Formula & Symmetry & System & Theory & Remark & Result & expt. \\
\hline
triclinic CaGe$_{2}$O$_{5}$ & - & - & GW (G0W0@r2SCAN) & - & strong optical absorption onset E$_{onset}$ at 10 μm⁻¹ 6.241 eV; spectral reflectance at 589 nm 8.865 %; 589 nm refractive index 1.848; optical extinction coefficient at a wavelength of 589 nm 0.000; 193 nm refractive index 2.180; optical extinction coefficient at a wavelength of 193 nm 0.182 & - \\
CsSr$_{2}$BiO$_{5}$ & Immm, No. 71 & - & GW (G0W0@r2SCAN) & - & strong optical absorption onset E$_{onset}$ at 10 μm⁻¹ 4.060 eV; spectral reflectance at 589 nm 10.52 %; 589 nm refractive index 1.960; optical extinction coefficient at a wavelength of 589 nm 0.000; 193 nm refractive index 2.255; optical extinction coefficient at a wavelength of 193 nm 0.172 & - \\
Ca4GeTe5 & I4/mmm & - & r²SCAN & doubtful: the k-mesh, or the interpolation on it, may be too coarse & strong optical absorption onset E$_{onset}$ at 10 μm⁻¹ 1.672 eV; spectral reflectance at 589 nm 24.18 %; 589 nm refractive index 1.923; optical extinction coefficient at a wavelength of 589 nm 1.265 & - \\
Be$_{2}$Cu$_{4}$SnGeS$_{8}$ & C2, No. 5 & - & SCAN0 & - & strong optical absorption onset E$_{onset}$ at 10 μm⁻¹ 3.383 eV; spectral reflectance at 589 nm 20.61 %; 589 nm refractive index 2.663; optical extinction coefficient at a wavelength of 589 nm 0.000; 193 nm refractive index 2.783; optical extinction coefficient at a wavelength of 193 nm 1.013 & - \\
In$_{2}$SnSiO$_{6}$ & P31m, No. 157 & - & PBEsol & - & strong optical absorption onset E$_{onset}$ at 10 μm⁻¹ 3.101 eV; spectral reflectance at 589 nm 15.16 %; 589 nm refractive index 2.245; optical extinction coefficient at a wavelength of 589 nm 0.234; 193 nm refractive index 1.906; optical extinction coefficient at a wavelength of 193 nm 0.825 & - \\
Pb$_{2}$HfZrO$_{6}$ & R$\bar{3}$, No. 148 & - & TASK & - & strong optical absorption onset E$_{onset}$ at 10 μm⁻¹ 4.615 eV; spectral reflectance at 589 nm 15.05 %; 589 nm refractive index 2.268; optical extinction coefficient at a wavelength of 589 nm 0.000; 193 nm refractive index 2.890; optical extinction coefficient at a wavelength of 193 nm 1.430 & - \\
rock-salt CdS & Fm-3m & - & r²SCAN & - & strong optical absorption onset E$_{onset}$ at 10 μm⁻¹ 2.978 eV; spectral reflectance at 589 nm 26.18 %; 589 nm refractive index 3.096; optical extinction coefficient at a wavelength of 589 nm 0.001; 193 nm refractive index 1.600; optical extinction coefficient at a wavelength of 193 nm 1.904 & CdS (phase not stated): refractive index = 2.5 (average) \\
Al3PAs2 & I-4m2 & neutral Al vacancy (next to 4 As), 30-atom cell & r²SCAN & - & strong optical absorption onset E$_{onset}$ at 10 μm⁻¹ 0.922 eV; spectral reflectance at 589 nm 20.24 %; 589 nm refractive index 2.608; optical extinction coefficient at a wavelength of 589 nm 0.248; 193 nm refractive index 1.525; optical extinction coefficient at a wavelength of 193 nm 2.749 & - \\
Mg$_{2}$AgGaSe$_{4}$ & I$\bar{4}$2m, No. 121 & - & PBEsol & - & strong optical absorption onset E$_{onset}$ at 10 μm⁻¹ 2.474 eV; spectral reflectance at 589 nm 24.94 %; 589 nm refractive index 2.976; optical extinction coefficient at a wavelength of 589 nm 0.222; 193 nm refractive index 2.325; optical extinction coefficient at a wavelength of 193 nm 2.046 & - \\
K$_{2}$Li$_{2}$TiS$_{4}$ & P1, No. 1 & - & mBEEF & - & strong optical absorption onset E$_{onset}$ at 10 μm⁻¹ 2.838 eV; spectral reflectance at 589 nm 15.98 %; 589 nm refractive index 2.320; optical extinction coefficient at a wavelength of 589 nm 0.151; 193 nm refractive index 1.917; optical extinction coefficient at a wavelength of 193 nm 0.928 & - \\
magnesium monoxide & - & - & HSE06 & - & strong optical absorption onset E$_{onset}$ at 10 μm⁻¹ 7.062 eV; spectral reflectance at 589 nm 6.004 %; 589 nm refractive index 1.649; optical extinction coefficient at a wavelength of 589 nm 0.000; 193 nm refractive index 1.883; optical extinction coefficient at a wavelength of 193 nm 0.002 & refractive index = 1.735 (periclase, at 589 nm) \\
ScGa$_{3}$Al$_{2}$N$_{6}$ & P2, No. 3 & - & RS-DDH & - & strong optical absorption onset E$_{onset}$ at 10 μm⁻¹ 4.688 eV; spectral reflectance at 589 nm 14.70 %; 589 nm refractive index 2.244; optical extinction coefficient at a wavelength of 589 nm 0.000; 193 nm refractive index 3.121; optical extinction coefficient at a wavelength of 193 nm 0.834 & - \\
2H-carborundum & P6$_{3}$mc, No. 186 & germanium-on-silicon substitution, substituted fraction x = 1/24 & r²SCAN & - & strong optical absorption onset E$_{onset}$ at 10 μm⁻¹ 5.331 eV; spectral reflectance at 589 nm 20.46 %; 589 nm refractive index 2.652; optical extinction coefficient at a wavelength of 589 nm 0.000; 193 nm refractive index 4.317; optical extinction coefficient at a wavelength of 193 nm 1.442 & - \\
BaTeS$_{3}$ & Pnma, No. 62 & - & HSEsol & - & strong optical absorption onset E$_{onset}$ at 10 μm⁻¹ 2.982 eV; spectral reflectance at 589 nm 26.26 %; 589 nm refractive index 3.103; optical extinction coefficient at a wavelength of 589 nm 0.000; 193 nm refractive index 2.271; optical extinction coefficient at a wavelength of 193 nm 1.528 & - \\
beryllium monosulfide & P4$_{2}$/mnm, No. 136 & - & r²SCAN & - & strong optical absorption onset E$_{onset}$ at 10 μm⁻¹ 5.881 eV; spectral reflectance at 589 nm 15.70 %; 589 nm refractive index 2.312; optical extinction coefficient at a wavelength of 589 nm 0.000; 193 nm refractive index 3.983; optical extinction coefficient at a wavelength of 193 nm 0.843 & - \\
CsKRb2Ca4As4 & I4mm & - & r2SCAN-L & - & strong optical absorption onset E$_{onset}$ at 10 μm⁻¹ 2.395 eV; spectral reflectance at 589 nm 26.49 %; 589 nm refractive index 3.106; optical extinction coefficient at a wavelength of 589 nm 0.203; 193 nm refractive index 1.094; optical extinction coefficient at a wavelength of 193 nm 1.176 & - \\
α-silver aluminium oxide & - & - & HISS & - & strong optical absorption onset E$_{onset}$ at 10 μm⁻¹ 5.000 eV; spectral reflectance at 589 nm 13.07 %; 589 nm refractive index 2.133; optical extinction coefficient at a wavelength of 589 nm 0.000; 193 nm refractive index 2.461; optical extinction coefficient at a wavelength of 193 nm 1.999 & - \\
CdCu2GeS3Se & Cm, no. 8 & - & HSE06 & - & strong optical absorption onset E$_{onset}$ at 10 μm⁻¹ 2.435 eV; spectral reflectance at 589 nm 25.51 %; 589 nm refractive index 3.013; optical extinction coefficient at a wavelength of 589 nm 0.273; 193 nm refractive index 2.633; optical extinction coefficient at a wavelength of 193 nm 1.567 & - \\
Ag2CuVTe4 & P-42m & - & r²SCAN & - & strong optical absorption onset E$_{onset}$ at 10 μm⁻¹ 1.354 eV; spectral reflectance at 589 nm 34.65 %; 589 nm refractive index 2.882; optical extinction coefficient at a wavelength of 589 nm 1.603; 193 nm refractive index 1.970; optical extinction coefficient at a wavelength of 193 nm 1.646 & - \\
scandium orthotantalate & Pnc2, No. 30 & - & HSE06 & - & strong optical absorption onset E$_{onset}$ at 10 μm⁻¹ 5.764 eV; spectral reflectance at 589 nm 13.07 %; 589 nm refractive index 2.133; optical extinction coefficient at a wavelength of 589 nm 0.000; 193 nm refractive index 3.192; optical extinction coefficient at a wavelength of 193 nm 0.903 & - \\
NaAg$_{3}$Al$_{2}$B$_{2}$S$_{8}$ & C2, No. 5 & - & r²SCAN & - & strong optical absorption onset E$_{onset}$ at 10 μm⁻¹ 3.528 eV; spectral reflectance at 589 nm 19.12 %; 589 nm refractive index 2.554; optical extinction coefficient at a wavelength of 589 nm 0.000; 193 nm refractive index 2.414; optical extinction coefficient at a wavelength of 193 nm 1.438 & - \\
Cs$_{3}$TlCd$_{2}$Ti$_{2}$O$_{8}$ & P$\bar{4}$, No. 81 & - & PBEsol & - & strong optical absorption onset E$_{onset}$ at 10 μm⁻¹ 3.563 eV; spectral reflectance at 589 nm 14.07 %; 589 nm refractive index 2.201; optical extinction coefficient at a wavelength of 589 nm 0.000; 193 nm refractive index 2.036; optical extinction coefficient at a wavelength of 193 nm 1.264 & - \\
NaTiIrSn & F$\bar{4}$3m, No. 216 & - & mBJ & - & strong optical absorption onset E$_{onset}$ at 10 μm⁻¹ 1.643 eV; spectral reflectance at 589 nm 60.71 %; 589 nm refractive index 5.874; optical extinction coefficient at a wavelength of 589 nm 3.542; 193 nm refractive index 1.817; optical extinction coefficient at a wavelength of 193 nm 2.218 & - \\
copper cadmium germanium sulfide & I$\bar{4}$2m, No. 121 & - & SCAN+rVV10 & - & strong optical absorption onset E$_{onset}$ at 10 μm⁻¹ 1.827 eV; spectral reflectance at 589 nm 28.37 %; 589 nm refractive index 3.016; optical extinction coefficient at a wavelength of 589 nm 0.845; 193 nm refractive index 2.189; optical extinction coefficient at a wavelength of 193 nm 1.467 & - \\